First-principles data

At the SevenNet-l3i5 (machine-learned potential) level, PtGdZnGe2 in I-4m2 (at the lattice parameters of MgGdPtGe2) (remark: without LO-TO splitting) shows a maximum zone-center phonon frequency (no LO-TO splitting) of 213 cm-1. At the r²SCAN level, In4PAsSb2 in Pmm2 (remark: without LO-TO splitting) shows a maximum zone-center phonon frequency (no LO-TO splitting) of 283 cm-1. According to GGA-PBEsol, InLa2Si in Amm2 (remark: without LO-TO splitting) has a maximum zone-center phonon frequency (no LO-TO splitting) of 253 cm-1. At the GGA-PBEsol level, BaAs2B2O7 in R32 (at the lattice parameters of BaSb2B2O7) (remark: without LO-TO splitting) shows a maximum zone-center phonon frequency (no LO-TO splitting) of 1179 cm-1.